crystal; symmetry; case; functional; remark; result
tetragonal Zr2CuAs4; P-4m2; biaxially strained by +0.75% in the (001) plane; r2SCAN; -; cell volume per atom 18.6 Å^3/atom
rhombohedral MgCdSSe; R3m; biaxially strained by -0.75% in the (0001) plane; PET-OMAD-S (machine-learned potential); -; "mean phonon thermal conductivity κ_ph at a temperature of 300 K 7.396 W/(m·K); κ_L perpendicular to c at room temperature 8.139 W/(m·K); κ_L,c(300 K) 5.910 W/(m·K); direction-averaged lattice contribution to the thermal conductivity at room temperature with every element isotopically pure 7.590 W/(m·K)"
orthorhombic FePtNi2; F222; -; r2SCAN; -; net magnetic moment μ 1.25 μ_B/atom
orthorhombic Sc2Co2MnFeGe4; C222; -; r2SCAN; not the ground state; net magnetic moment μ 0.88 μ_B/atom